1. C5H3AgBrNO3S (space group C2/c, monoclinic): DFT-HSE06 computed band gap 3.81 eV
2. Mn5Pt6Cu (space group Immm): DFT-r2SCAN largest spin moment within a sphere 4.04 μB
3. C13H12Br2N4OPb (space group P-1, triclinic): r2SCAN+rVV10 bulk over shear modulus 2.31, longitudinal sound speed 3.20 km/s, transverse sound speed 1.68 km/s, mean sound speed 1.88 km/s, Debye temperature 249 K, minimum lattice thermal conductivity 0.72 W/(m K)
4. C2H8N4O4Se (space group P-1, triclinic): r2SCAN+rVV10 distance to the next valence band 0.37 eV
5. RaFe2Se4 (space group I4/m, tetragonal): r2SCAN+rVV10 hole mass (in the ab plane) 3.3 m_e, hole mass (along c) 0.72 m_e
6. NaLaCd2O4 (space group I4/mmm): DFT-r2SCAN formation energy -2.04 eV/atom
7. Rh2Se3 (space group R-3c, rhombohedral): DFT-r2SCAN sunlight absorbed by an opaque piece 48 %, daylight through a 10 nm film 18 %, width of hyperbolic range 0.00 eV, mean interband ε2 from 800 to 2500 nm 18
8. CsCeZn2Br8 (space group R-3, rhombohedral): r2SCAN+U shifted to the HSE06 gap refractive index at 589 nm (across c) 1.76, refractive index at 589 nm (along c) 1.78
9. Ni10Sn5P3 (space group P-1, triclinic): DFT-r2SCAN elastic constant (C24) 3.3 GPa, elastic constant (C25) -0.3 GPa, elastic constant (C26) 7.4 GPa, elastic constant (C34) -0.3 GPa, elastic constant (C35) 3.0 GPa, elastic constant (C36) -6.2 GPa
10. AgSnGeS4 (space group Imma): DFT-r2SCAN states at Fermi level with spin-orbit coupling 0.41 per eV per atom
11. Pd6PtIn (space group C2/m, monoclinic): DFT-r2SCAN plasma frequency 4.00 eV, rms Fermi velocity 3.15 ×10⁵ m/s, resistivity times mean free path 11.4 ×10⁻¹⁶ Ω m², lowest plasma frequency 3.59 eV, highest plasma frequency 4.38 eV, resistivity times mean free path along best axis 9.26 ×10⁻¹⁶ Ω m²
12. Pd6AuIn (space group P-6m2, hexagonal): DFT-r2SCAN resistivity times mean free path along worst axis 11.2 ×10⁻¹⁶ Ω m²